DFT results

Q: What does LDA give for beryllium- and titanium-codoped wurtzite GaN, with 8.33% and 8.33% of cation sites occupied, respectively (stress-free, one quasi-random Ga40Be4Ti4N48 cell) (remark: not checked against measurements)?
A: The longitudinal sound speed along c at open circuit is 8.03 km/s.

Q: What does r2SCAN+rVV10 give for one Ni atom on free-standing pristine monolayer 1H-MoS2, at 6% biaxial tension (remark: not checked against measurements)?
A: The barrier to pass through the sheet from where it lands is 1.46 eV.

Task: estimate the r2SCAN ΔSCF on r2SCAN+rVV10 geometries result for an O atom (bonded to H and C, and to W of the surface; donating an H bond to O) of intact adsorbed acetylacetone (enol) on clean W(110) (coverage 0.88 per nm²) (remark: not checked against measurements).
Answer: core-level O 1s binding-energy shift (relative to O bonded to H and C in gaseous Hacac, after adding the adsorbate-free surface's work function) -0.96 eV, initial-state part of the O 1s shift (relative to O bonded to H and C in gaseous Hacac, after adding the adsorbate-free surface's work function) 1.85 eV and final-state (screening) part of the O 1s shift (relative to O bonded to H and C in gaseous Hacac, after adding the adsorbate-free surface's work function) -2.81 eV

Task: estimate the r2SCAN result for Ag impurity in W<sub>2</sub>C (P-31m) (rich limits set by the pure elements or spontaneous vacancies, ignoring other compounds) (remark: this method missed its lab check).
Answer: equilibrium activation energy of diffusion by W vacancies, from its most stable site (W-rich) 4.29 eV and equilibrium activation energy of diffusion by W vacancies, from its most stable site (C-rich) 4.25 eV

Q: What does r2SCAN give for an O atom (bonded to 1 In, 2 Ga and 1 Zn at 1.94 to 2.28 Å) in amorphous In-Ga-Zn-O (In:Ga:Zn = 1:4:1) (defect-free, quenched sample 2) (remark: such values missed their lab check; a learned potential made the glass)?
A: The quadrupole coupling C_Q of ¹⁷O is 2.17 MHz and the field-gradient asymmetry η is 0.08.

Q: What does r2SCAN ΔSCF on r2SCAN+rVV10 geometries give for a Sn atom (in C9H27N3Sn; bonded to 3 N and C, and to O of the surface) of reacted Sn(iPr)(NMe2)3 (turned into C9H27N3Sn (with H2 from the slab, on O)) on OH-terminated α-cristobalite SiO<sub>2</sub>(101) bearing 4.9 single Si–OH groups per square nanometer (coverage 0.61 per nm²) (remark: not checked against measurements; other products may be lower)?
A: The core-level Sn 3d5/2 binding-energy shift (relative to Sn bonded to 3 N and C in gaseous Sn(iPr)(NMe2)3) is 1.36 eV, the initial-state part of the Sn 3d5/2 shift (relative to Sn bonded to 3 N and C in gaseous Sn(iPr)(NMe2)3) is 1.92 eV and the final-state (screening) part of the Sn 3d5/2 shift (relative to Sn bonded to 3 N and C in gaseous Sn(iPr)(NMe2)3) is -0.56 eV.

Q: What does r2SCAN give for a Zn atom (bonded to 4 O; 2.42 Å from the defect) at interstitial H (charge +1; as a hydroxyl; nearest metals Zn at 2.3 Å, Zn at 2.4 Å, Zn at 2.5 Å, Zn at 2.6 Å and In at 2.7 Å) in amorphous In-Ga-Zn oxide (In:Ga:Zn = 1:1:4) (remark: not checked against measurements; a learned potential made the glass; without the cell's charged background, about 0.2 eV higher per unit of positive charge; with the core hole its sign may differ)?
A: The initial-state Zn 1s binding-energy shift (relative to its element's mean in the defect-free film) is 0.05 eV and the initial-state Zn 1s binding-energy shift (relative to the same atom without the defect) is 0.45 eV.

Task: estimate the optB88-vdW//rev-vdW-DF2 result for an adlayer of Cp on Si-terminated ZrSi2(021) (axes c < a < b) (1.53 nm² cell) (remark: not checked against measurements).
Answer: mean formation energy per adsorbate (0.7 per nm², against CH4(g) and H2(g)) 4.98 eV, mean formation energy per adsorbate (1.3 per nm², against CH4(g) and H2(g)) 5.00 eV, mean formation energy per adsorbate (2.0 per nm², against CH4(g) and H2(g)) 5.09 eV, mean formation energy per adsorbate (2.6 per nm², against CH4(g) and H2(g)) 5.25 eV, mean formation energy per adsorbate (3.3 per nm², against CH4(g) and H2(g)) 5.41 eV and mean formation energy per adsorbate (3.9 per nm², against CH4(g) and H2(g)) 5.45 eV

Task: estimate the r2SCAN result for an O atom (bonded to 3 Ga; 3.51 Å from the defect) at an O vacancy holding one H (charge +1; as H on metal; the missing O was bonded to 3 Ga; nearest metals Ga at 1.9 Å, Ga at 2.2 Å, Ga at 2.3 Å, Ga at 3.3 Å and Ga at 3.7 Å) in amorphous Ga<sub>2</sub>O<sub>3</sub> (a-Ga<sub>2</sub>O<sub>3</sub>) (remark: not checked against measurements; a learned potential made the glass; without the cell's charged background, about 0.2 eV higher per unit of positive charge; with the core hole its sign may differ).
Answer: initial-state O 1s binding-energy shift (relative to its element's mean in the defect-free film) 0.69 eV and initial-state O 1s binding-energy shift (relative to the same atom without the defect) 0.13 eV

Q: What does scalar-relativistic LDA give for a single gas-phase pair of neutral N and Rh atoms (lowest electronic state found, relative to the separate atoms) (remark: not checked against measurements)?
A: The interaction energy (0.45 Å apart) is 859.7 eV, the interaction energy (0.5 Å apart) is 638.0 eV, the interaction energy (0.6 Å apart) is 351.4 eV, the interaction energy (0.7 Å apart) is 188.5 eV, the interaction energy (0.8 Å apart) is 100.5 eV and the interaction energy (0.9 Å apart) is 52.83 eV.

Task: estimate the r2SCAN-D4//ωB97X-D3(BJ) result for the gas-phase dissociation CFBrI → CBrI + F (remark: not checked against measurements).
Answer: bond dissociation energy at 0 K 4.44 eV

Task: estimate the rev-vdW-DF2 result for the Si-terminated CoSi<sub>2</sub>(111) slab with one In atom substituted for Si in its uppermost atomic plane.
Answer: height of In above the clean surface's top atoms 0.80 Å, displacement of In from the lattice site 0.80 Å, distance from In to the nearest Co 2.64 Å, distance from In to the nearest Si 3.15 Å, Bader charge of In 0.41 e and largest displacement of a host atom 0.05 Å